Calculated properties

compound	system	functional	remark	O vacancy filling energy relative to ½Cl2 (q = 0 empty, q = +1 filled, E_F at the CBM, negative if exothermic) [eV]	O vacancy filling energy relative to ½Cl2 (q = +2 empty, q = +1 filled, E_F at the CBM, negative if exothermic) [eV]
chlorine substituting for oxygen in amorphous InGaZnO4 with a low density of 5.24 g/cm³	O site originally coordinated by two Ga at 1.86 and 1.90 Å and two Zn at 2.03 and 2.27 Å	DD-PBE0	a learned potential made the glass; not checked against measurements; one site in one model	-1.64	-2.19